ωB97M-V//PBE0-D3(BJ) gives the gas-phase reaction AlHMe2 + NH3 → AlMe2(NH2) + H2 (remark: not checked against measurements) a reaction enthalpy ΔH$_{r}$ at T = 298 K of -88.0 kJ/mol, a free energy change ΔG for the reaction at 298 K, 1 bar of -78 kJ/mol, a free energy change ΔG for the reaction at 500 K, 1 bar of -72 kJ/mol and a free energy change ΔG for the reaction at 700 K, 1 bar of -68 kJ/mol.
ωB97M(2)//PBE0-D3(BJ) gives the gas-phase reaction Al(N(CH3)2)2Cp → Al(N(CH3)2)(CH3N)Cp + CH3 (remark: not checked against measurements) a reaction enthalpy Δ$_{r}$H at T = 298 K of 353.4 kJ/mol.
PBE0-D3(BJ) predicts that the gas-phase reaction Ti(C5Me5)(OMe)3 + H2 → Ti(C5Me5)H(OMe)2 + MeOH (remark: not checked against measurements) has a reaction enthalpy ΔH$_{r}$ at T = 298 K of 112.2 kJ/mol and a reaction entropy change at 298 K, 1 bar of 49 J/(mol K).
ωB97M-V//PBE0-D3(BJ) gives the gas-phase reaction Ge2H6 + HF → GeH3F + GeH4 (remark: not checked against measurements) a reaction enthalpy ΔH$_{r}$ at T = 298 K of -25.3 kJ/mol, a free energy change ΔG for the reaction at 298 K, 1 bar of -24 kJ/mol, a free energy change ΔG for the reaction at 500 K, 1 bar of -23 kJ/mol and a free energy change ΔG for the reaction at 700 K, 1 bar of -21 kJ/mol.
PW6B95-D3(BJ)//ωB97X-D3(BJ) predicts that the gas-phase abstraction Ni(tmeda)Cl2 + H → Ni(CH3N(CH3)CH2CHN(CH3)CH3)Cl2 + H2 (tmeda: tetramethylethylenediamine) (remark: the same calculation in ωB97M-V missed its lab check on transition metals' reaction enthalpies; spin-contaminated) has an enthalpy change of the reaction at 298 K of -81.8 kJ/mol.
CCSD(T)//PBE0-D3(BJ) gives the gas-phase reaction GaH2(iPr) → GaH + C3H8 (remark: not checked against measurements) a reaction enthalpy ΔH$_{r}$ at T = 298 K of 31.7 kJ/mol.
r2SCAN-D4//ωB97X-D3(BJ) gives the gas-phase silylation AlH(CH3)2 + SiHCl3 → Al(SiCl3)(CH3)2 + H2 (remark: not checked against measurements) an enthalpy change of the reaction at 298 K of -7.9 kJ/mol.
CCSD(T)//PBE0-D3(BJ) gives the gas-phase reaction Al(CH3CH(CH3)O)(C2H5)2 → Al(C2H5)2 + CH3CH(CH3)O (remark: not checked against measurements) a reaction enthalpy Δ$_{r}$H at T = 298 K of 499.2 kJ/mol.
r2SCAN-D4//PBE0-D3(BJ) predicts that the gas-phase reaction SiCl2(CH3)2 → SiClCH3 + CH3Cl (remark: not checked against measurements) has a reaction enthalpy Δ$_{r}$H at T = 298 K of 384.7 kJ/mol.
PBE0-D3(BJ) gives the gas-phase reaction Ir(EtCp)(chd) + NH3 → Ir(NH2)(chd) + EtCpH (chd: 1,3-cyclohexadiene) (remark: not checked against measurements) a reaction enthalpy ΔH$_{r}$ at T = 298 K of 193.3 kJ/mol and a reaction entropy change at 298 K, 1 bar of 49 J/(mol K).
ωB97M-V//PBE0-D3(BJ) gives the gas-phase reaction vtms → Si(CH3)3 + CH2CH (vtms: vinyltrimethylsilane, SiC5H12) (remark: not checked against measurements) a reaction enthalpy Δ$_{r}$H at T = 298 K of 426.5 kJ/mol.
ωB97M(2)//PBE0-D3(BJ) predicts that the gas-phase reaction AlCl2(NHMe) → AlHCl2 + HN=CH2 (remark: not checked against measurements) has a reaction enthalpy ΔH$_{r}$ at T = 298 K of 197.8 kJ/mol.
ωB97M(2)//PBE0-D3(BJ) predicts that the gas-phase reaction ScH3 + NH3 → ScH2(NH2) + H2 (remark: not checked against measurements) has a reaction enthalpy ΔH$_{r}$ at T = 298 K of -122.4 kJ/mol.
r2SCAN-D4//ωB97X-D3(BJ) predicts that the gas-phase silylation MoCp(CO)2(NO) + SiH4 → Mo(SiH3)(CO)2(NO) + CpH (remark: not checked against measurements) has an enthalpy change of the reaction at 298 K of 261.8 kJ/mol.
ωB97M(2)//PBE0-D3(BJ) predicts that the gas-phase reaction WBr4 + NH3 → WBr3(NH2) + HBr (remark: not checked against measurements) has a reaction enthalpy ΔH$_{r}$ at T = 298 K of 51.4 kJ/mol.
ωB97M-V//ωB97X-D3(BJ) predicts that the ligand-exchange pathway from Nb(CH3)3Cl2 + AlCl3 to Nb(CH3)2Cl3 + Al(CH3)Cl2 in the gas phase (remark: not checked against measurements) has an enthalpy change of the reaction at 298 K of -11.0 kJ/mol, a reaction Gibbs free energy (T = 100 °C, p = 1 bar) of -16.8 kJ/mol, a reaction Gibbs free energy (T = 200 °C, p = 1 bar) of -18.7 kJ/mol, a reaction Gibbs free energy (T = 300 °C, p = 1 bar) of -20.7 kJ/mol and a reaction Gibbs free energy (T = 400 °C, p = 1 bar) of -22.6 kJ/mol.
ωB97M-V//ωB97X-D3(BJ) gives the gas-phase reaction MoOCl4 + Si(OSiH3)3 → MoCl4 + Si(O)(OSiH3)3 (second reactant: a molecular model of an E′ centre, which is a threefold Si with an unpaired electron; surface modeled: silica) (remark: not checked against measurements; the pair has a much lower bound form, so the molecule may stay on the site instead) an enthalpy change of the reaction at 298 K of -83.7 kJ/mol, a reaction Gibbs free energy (T = 100 °C, p = 1 bar) of -91.0 kJ/mol, a reaction Gibbs free energy (T = 200 °C, p = 1 bar) of -92.3 kJ/mol, a reaction Gibbs free energy (T = 300 °C, p = 1 bar) of -93.6 kJ/mol and a reaction Gibbs free energy (T = 400 °C, p = 1 bar) of -94.7 kJ/mol.
PBE0-D3(BJ)//ωB97X-D3(BJ) predicts that the protolytic cleavage of a ligand from TiI4 by (CH3)2NNH2 yielding Ti(CH3N(CH3)NH)I3 and HI in the gas phase (remark: the same calculation in ωB97M-V missed its lab check on transition metals' reaction enthalpies) has an enthalpy change of the reaction at 298 K of -12.5 kJ/mol.
ωB97M(2)//PBE0-D3(BJ) gives the gas-phase reaction Si(OMe)3(OiPr) → SiH(OMe)3 + Me2CO (remark: not checked against measurements) a reaction enthalpy ΔH$_{r}$ at T = 298 K of 170.3 kJ/mol.
r2SCAN-D4//PBE0-D3(BJ) gives the gas-phase reaction Hf(OEt)4 + HF → HfF(OEt)3 + EtOH (remark: not checked against measurements) a reaction enthalpy ΔH$_{r}$ at T = 298 K of -50.6 kJ/mol.
PBE0-D3(BJ) predicts that the gas-phase reaction AlBr3 + H2S → AlBr2(SH) + HBr (remark: not checked against measurements) has a reaction enthalpy ΔH$_{r}$ at T = 298 K of 38.1 kJ/mol and a reaction entropy change at 298 K, 1 bar of 7 J/(mol K).
optB88-vdW//PBE0-D3(BJ) gives the gas-phase reaction Si3H8 → SiH3SiH2 + SiH3 (remark: not checked against measurements) a reaction enthalpy Δ$_{r}$H at T = 298 K of 294.6 kJ/mol.
r2SCAN-D4//PBE0-D3(BJ) predicts that the gas-phase reaction IrF6 + SiH4 → IrHF5 + SiH3F (remark: not checked against measurements) has a reaction enthalpy ΔH$_{r}$ at T = 298 K of -112.2 kJ/mol.
PBE0-D3(BJ) gives the gas-phase reaction Al(NMe2)3 + H2O → Al(NMe2)2(OH) + HNMe2 (remark: not checked against measurements) a reaction enthalpy ΔH$_{r}$ at T = 298 K of -45.4 kJ/mol and a reaction entropy change at 298 K, 1 bar of 42 J/(mol K).
ωB97M-V//PBE0-D3(BJ) gives the gas-phase reaction B(NiPr2)3 → BH(NiPr2)2 + iPrN=CMe2 (remark: not checked against measurements) a reaction enthalpy ΔH$_{r}$ at T = 298 K of 90.6 kJ/mol, a free energy change ΔG for the reaction at 298 K, 1 bar of 17 kJ/mol, a free energy change ΔG for the reaction at 500 K, 1 bar of -33 kJ/mol and a free energy change ΔG for the reaction at 700 K, 1 bar of -82 kJ/mol.
r2SCAN-D4//ωB97X-D3(BJ) predicts that gas-phase silyl group transfer between SiBr$_{4}$ and Si$_{2}$H$_{6}$ producing SiH$_{3}$SiBr$_{3}$ and SiH$_{3}$Br (remark: not checked against measurements) has an enthalpy change of the reaction at 298 K of -11.4 kJ/mol.
r2SCAN+rVV10//PBE0-D3(BJ) gives the gas-phase reaction NbBr4 → NbBr3 + Br (remark: not checked against measurements) a reaction enthalpy Δ$_{r}$H at T = 298 K of 356.1 kJ/mol.
PBE0-D3(BJ) gives the gas-phase reaction Bi(NMe2)3 + HF → BiF(NMe2)2 + HNMe2 (remark: not checked against measurements) a reaction enthalpy ΔH$_{r}$ at T = 298 K of -65.6 kJ/mol and a reaction entropy change at 298 K, 1 bar of 44 J/(mol K).
ωB97M-V//ωB97X-D3(BJ) gives the gas-phase oxidative-addition pathway from RhCl(CO)$_{2}$ + Si$_{2}$H$_{6}$ to Rh(SiH$_{3}$)$_{2}$Cl(CO)$_{2}$ (remark: this method missed its lab check on transition metals' reaction enthalpies) an enthalpy change of the reaction at 298 K of -130.9 kJ/mol, a reaction Gibbs free energy (T = 100 °C, p = 1 bar) of -65.5 kJ/mol, a reaction Gibbs free energy (T = 200 °C, p = 1 bar) of -47.3 kJ/mol, a reaction Gibbs free energy (T = 300 °C, p = 1 bar) of -29.2 kJ/mol and a reaction Gibbs free energy (T = 400 °C, p = 1 bar) of -11.2 kJ/mol.
rev-vdW-DF2//PBE0-D3(BJ) gives the gas-phase reaction (CH3)2NNH2 → CH3NCH2 + NH3 (remark: not checked against measurements) a reaction enthalpy Δ$_{r}$H at T = 298 K of -39.3 kJ/mol.
ωB97M-V//PBE0-D3(BJ) predicts that the gas-phase reaction Al(N(CH3)2)2(dmap) → Al(CH3N(CH2)CH2CH(CH3)O)(N(CH3)2) + HN(CH3)2 (dmap: 1-dimethylamino-2-propoxide) (remark: not checked against measurements) has a reaction enthalpy Δ$_{r}$H at T = 298 K of 191.3 kJ/mol.
PBE0-D3(BJ) gives the gas-phase reaction Cr(acac)3 + NH3 → Cr(NH2)(acac)2 + Hacac (acac: acetylacetonato) (remark: not checked against measurements) a reaction enthalpy ΔH$_{r}$ at T = 298 K of 150.2 kJ/mol and a reaction entropy change at 298 K, 1 bar of 66 J/(mol K).